DFT results

crystal & system & theory & remark & result \\
\hline
CH3C(CH2)CH3(ads) → CH3C(CH2)CH2(ads) + H(ads) on Si-terminated Mo3Si(110) & - & optB88-vdW//rev-vdW-DF2 & the same calculation in rev-vdW-DF2 missed its lab check & activation barrier relative to the adsorbed reactant 0.60 eV; transition-state energy referenced to the vapour-phase reactant -0.05 eV \\
half-monolayer (2×1) phase of O in triply coordinated sites on Mo(110) & C atom (bonded to 3 H and Si; one of 3 alike) of intact adsorbed SiMe3(OMe), adsorbate coverage of 0.89 per nm² & RPBE ΔSCF on r2SCAN+rVV10 geometries & its lab check passed, but had no case like this; at best metastable, as a reacted form is lower & C 1s core-level binding energy relative to EF (calibrated against one experimental peak) 284.20 eV \\
fragmentation of surface-bound Si3H8 into surface-bound SiH3SiH2 and SiH3 on the Si-terminated (021) plane of C49-type TiSi2 (a shortest, b longest) & - & harmonic transition-state theory on optB88-vdW//rev-vdW-DF2 & the same calculation in rev-vdW-DF2 missed its lab check on barriers; further bonds break past the saddle & log10 of the reverse rate constant in s⁻¹ at 300 °C, per site at unit coverages 2.6; log10 of the reactive sticking probability at 300 °C -0.1 \\
elementary step CH2CHC(O)CHCCHC* + O* → CHCHC(O)CHCCHC* + OH* on Ru(0001) & - & harmonic transition-state theory on RPBE//rev-vdW-DF2 & - & log10 k_fwd (s⁻¹ per site, unit coverages) at 200 °C -2.9; log10 k_fwd (s⁻¹ per site, unit coverages) at 300 °C -0.1; log10 k_fwd (s⁻¹ per site, unit coverages) at 400 °C 1.9; log10 of the reverse rate constant in s⁻¹ at 300 °C, per site at unit coverages 3.5 \\
amorphous Ta2O5 with 4.7 OH per nm² & C atom (in C2H6Al; bonded to 3 H and Al; one of 2 alike) of the adsorbed product of the step O-H* + AlMe3 → O-AlMe2* + CH4, coverage 0.79 per nm² & PBEsol ΔSCF on r2SCAN+rVV10 geometries & not checked against measurements; one small patch, and a learned potential made the glass; the surface is metastable, as it has a lower form; the product may have lower forms & C 1s core-level shift (CLS) referenced to C coordinated by 3 H and Al in the free AlMe3 molecule -2.06 eV \\
capacitor at V = 0 (film: wurtzite AlN (0001), both electrodes: VN (111) with V termination) & sharp-interface monodomain model, 8 cation planes, VN (NaCl prototype, Fm-3m) strained to the film's in-plane cell & LDA on r2SCAN+rVV10 geometries & not checked against measurements; the electrode is strained by up to 5.6%; an electrode reconstructed & internal electric field along the film normal (positive along the polarization) 6.9 MV/cm \\
the aqueous conversion of [Ga(CH3N5)2(OH)2(H2O)2]⁺ (octahedral, singlet, ligand bound by 2 ring N, protonated at ring N ×2) to [Ga(CH3N5)2(OH)2]⁺ (tetrahedral, singlet, ligand bound by 2 ring N, protonated at ring N ×2) & balanced by liquid water; ligand, in any protonation state: 5-aminotetrazolate & LC-ωPBE-D3(BJ)/SMD//B3LYP-D4 with no outer waters & not checked against measurements & standard-state Gibbs free energy change (25 °C) -18.8 kJ/mol \\
diamond cubic Si & pair made of substitutional platinum and substitutional arsenic, spin-1/2 center with charge 0, near-Cs symmetry & r2SCAN on HSE06 geometries & - & N↑ − N↓ summed over all As atoms 0.01 electrons; N↑ − N↓ summed over all Pt atoms 0.22 electrons; N↑ − N↓ summed over all Si atoms 0.77 electrons \\
substitutional W at the Al site 2.7 Å below the Al-terminated γ-TiAl(110) surface & Miller indices refer to the four-atom cell & BEEF-vdW on rescaled rev-vdW-DF2 geometries & the same calculation in rev-vdW-DF2 missed its lab check on pure metals & E_f(W_Al) with respect to solid W and Al 1.05 eV; E_segr from a like site at 5.5 Å depth to this site (negative if exothermic) 0.09 eV \\
H_O in low-density a-InGaZnO4 (5.53 g/cm³) & charge: +1, H–Ga bond: 1.63 Å, H–Zn bond: 1.77 Å, nearest O to H: 2.59 Å & r2SCAN & a learned potential made the glass; this method's wavenumbers just missed their lab check & top harmonic frequency among the H vibrations 1738 cm-1; Bader atomic charge of H -0.47 e \\
amorphous HfO2 surface bearing 6.7 OH groups per nm² & reaction O-H* + Hf(NMe2)4 → O-Hf(NMe2)3* + HNMe2 (Hf(NMe2)4 = tetrakis(dimethylamido)hafnium) at a full inhibitor layer of butylphosphonic acid (bound by BuPO3H2 + OH* → PC4H10O3* + H2O; 3.3 per nm²), less one molecule per cell,, 1.19 nm² of surface per supercell & HSE06-D3(BJ)//r2SCAN+rVV10 & not checked against measurements; one patch of a glass that a learned potential made; other bonds change too & reaction energy from the separated reactants to the adsorbed products -2.75 eV; reaction energy including product desorption, relative to the separated reactants -2.59 eV \\
amorphous ternary oxide containing indium and zinc in a mole ratio of 1 to 5 & Zn atom (bonded to 4 O; 2.39 Å from the defect) at interstitial H (charge +1; as a hydroxyl; nearest metals Zn at 2.4 Å, In at 2.8 Å, Zn at 2.8 Å, Zn at 2.8 Å and In at 2.9 Å) & HSE06 on r2SCAN geometries & such values missed their lab check; a learned potential made the glass; includes a lasting rearrangement of the glass & ⁶⁷Zn quadrupole coupling constant (C_Q) 19.0 MHz \\
CH3C(CH3)N/W(110) & - & RPBE//rev-vdW-DF2 & the same calculation in rev-vdW-DF2 missed its lab check & reaction energy to form it from the gases CH4, NH3 and H2 2.02 eV \\
carbon adatom layer on the silicon-terminated TaSi2(10-12) surface & slab area 1.53 × 10⁻¹⁴ cm² per cell & r2SCAN+rVV10//rev-vdW-DF2 & not checked against measurements; the surface itself rearranges; lies above a mixture of thinner and denser layers in rev-vdW-DF2 & E_f per adsorbate at 7.9 nm⁻² (average, referenced to CH4(g) and H2(g)) 2.29 eV; E_f per adsorbate at 9.8 nm⁻² (average, referenced to CH4(g) and H2(g)) 2.30 eV \\
hydroxylated α-cristobalite SiO2(101) with 4.9 single silanols per nm² & reaction O-AlMeCl* + H2O → O-AlCl(OH)* + CH4 (co-reactant's ligand exchange; following O-H* + AlMe2Cl → O-AlMeCl* + CH4; the grafted Al is bonded to one O and one OH of the surface), slab model with a 1.63 nm² lateral cell & transition-state theory on ωB97M-V//r2SCAN+rVV10 with a CCSD(T) cluster correction & r2SCAN+rVV10 missed its lab check on barriers & log10 of the reaction rate per free site in s⁻¹ from the gas at 1 Torr and 200 °C -1.8; log10 of the reaction rate per free site in s⁻¹ from the gas at 1 Torr and 300 °C -1.3; log10 of the reaction rate per free site in s⁻¹ from the gas at 1 Torr and 400 °C -1.0; common logarithm of the rate constant in s⁻¹ for the adsorbed reactant to cross the barrier at 100 °C -4.6; common logarithm of the rate constant in s⁻¹ for the adsorbed reactant to cross the barrier at 200 °C -1.2; common logarithm of the rate constant in s⁻¹ for the adsorbed reactant to cross the barrier at 300 °C 1.1 \\
face-centered cubic Ag & substitutional cobalt & RPBE & - & local magnetic moment on the solute atom 1.9 μB; ΔM_tot (defective minus pristine cell) 1.9 μB \\
Al-doped rutile TiO2 with 2 Al replacing Ti and 1 O vacancy per 8 formula units & (101) film strained to lattice-match SnO2, minimum-energy configuration among those sampled, P1 space group, ideal rutile coordinate system & PBEsol & the same calculation in r2SCAN+rVV10 missed its lab check; the cell is polar, so this may be a frozen ferroelectric's response; r2SCAN+rVV10 missed a lab check of how strain shifts anatase's soft mode; undoped rutile TiO2 comes out much too soft & soft phonon frequency for polarization along a 114 cm-1; soft-mode frequency along the b axis 114 cm-1; soft-mode wavenumber along c 112 cm-1; soft-mode fraction of the ionic dielectric constant along a 0.13; proportion of the ionic dielectric response along b arising from the soft phonon 0.23; soft-mode fraction of the ionic dielectric constant along c 0.14 \\
gaseous WO2(OEt)2 & name: diethoxodioxotungsten & binary-encounter-Bethe (BEB) theory on Hartree-Fock orbitals with an ωB97M-V threshold & not checked against measurements; Hartree-Fock's electronic state may differ from DFT's & electron-impact TICS at 100 eV 18.9 Å²; electron-impact TICS at 200 eV 15.9 Å²; electron-impact TICS at 500 eV 9.78 Å²; electron-impact TICS at 1000 eV 6.04 Å² \\
C interstitial at the (-5 -3 4)/(-3 2 1) asymmetric GB (31°) of θ-CuAl2 & site ranked 50 of 95 by stability with a machine-learned interatomic potential (1 = most stable), 0.91 solute atoms/nm² & RPBE & not checked against measurements & E_seg (vs. most stable site in bulk CuAl2, negative = bound) 0.33 eV \\
dissociation of adsorbed Ta(NH3)F to adsorbed TaF and NH3 on N-terminated ε-TaN(10-11) & - & RPBE//rev-vdW-DF2 & this method puts whole depositions too far uphill & ΔE of reaction with adsorbates at infinite separation -0.38 eV \\
isolated Cl adatom on an unsupported 1T-ZrS2 monolayer & - & r2SCAN+rVV10 & - & favored charge state with the Fermi energy at the gap centre -1 e \\
the gas-phase reaction TiCl3(Me-amd) → TiCl2(Me-amd) + Cl & Me-amd: N,N'-dimethylacetamidinato & PBE0-D3(BJ) & - & Ti-Cl bond length to the leaving ligand in the reactant 2.236 Å; total Wiberg-Mayer bond index to the leaving ligand 0.90; relaxed bond force constant k_relaxed for the bond that dissociates 195 N/m; q_Bader(LG), reactant (LG = leaving group) -0.59 e; electronic dissociation energy to unrelaxed fragments 383 kJ/mol \\
reaction CHNH* → HCN* + H* on Ru/Si-terminated CsCl-type RuSi(110) & - & harmonic transition-state theory on optB88-vdW//rev-vdW-DF2 & the same calculation in rev-vdW-DF2 missed its lab check on barriers & log10 k_fwd (s⁻¹) at 200 °C -1.1; log10 k_fwd (s⁻¹) at 300 °C 1.4; log10 k_fwd (s⁻¹) at 400 °C 3.1; log10 of the reverse rate constant in s⁻¹ at 300 °C, per site at unit coverages 3.3 \\
Al2O3 in the amorphous state & reaction Al-O + CH3OH → Al-OCH3 + H-O of one molecule with one Al-O bond, for one 1.73 Å Al–O bond chosen for its low-energy transition state, attacked Al coordinated by 4 O, leaving O by 3 Al, Al–O–Al angles 127° and 134° to that bond & r2SCAN+rVV10 & a learned potential made the glass; other bonds change too; includes a lasting rearrangement of the glass & zero-point energy correction to the pre-reaction complex energy (relative to the free gas and the empty glass) 0.14 eV \\